Calculated properties

We ran DFT (PBE) on scheelite-type sodium lanthanum tungstate (space group I-4, tetragonal) (+2% uniaxial strain along [001]) and found that its average strain perpendicular to the loading direction is -0.446 %.
We ran DFT (PBE) on In3AlP2As2 (space group R3m, rhombohedral) (+0.75% uniaxial strain along [1-100]) and found that its average strain perpendicular to the loading direction is -0.192 %.
When WMoCo6 (space group P-6m2, hexagonal) (+2% uniaxial strain along [0001]) is calculated with DFT (PBE), the average strain perpendicular to the loading direction is -0.440 %.
When NbMoTe4 (space group P-6m2, hexagonal) (-3% uniaxial strain along [11-20]) is calculated with rVV10, the average strain perpendicular to the loading direction is 1.228 %.
We ran DFT (PBE) on ScCu2InO4 (space group P-3m1, trigonal) (+2% uniaxial strain along [1-100]) and found that its average strain perpendicular to the loading direction is -0.459 %.
We ran DFT (PBE) on RuRhCo8 (space group P3m1) (+2% uniaxial strain along [11-20]) and found that its average strain perpendicular to the loading direction is -0.575 %.
When 3R-WS2 (space group R3m) (-0.8% uniaxial strain along [11-20]) is calculated with PBE+D3(BJ), the average strain perpendicular to the loading direction is 0.163 %.
When InAl4P5 (space group R3m, rhombohedral) (-1% uniaxial strain along [0001]) is calculated with DFT (PBE), the average strain perpendicular to the loading direction is 0.214 %.
When TaNbN2 (space group P321) (-1.5% uniaxial strain along [1-100]) is calculated with DFT (PBEsol), the average strain perpendicular to the loading direction is 0.394 %.
We ran DFT (PBEsol) on HZO (HfZrO4) (space group P-4m2, tetragonal) (+2.4% uniaxial strain along [001]) and found that its average strain perpendicular to the loading direction is -0.249 %.
We ran DFT (PBEsol) on Ta2WCo9 (space group R3m, rhombohedral) (-0.75% uniaxial strain along [0001]) and found that its average strain perpendicular to the loading direction is 0.187 %.
We ran PBE+D3(BJ) on VSnS4 (space group P-3m1) (+2% uniaxial strain along [1-100]) and found that its average strain perpendicular to the loading direction is -0.596 %.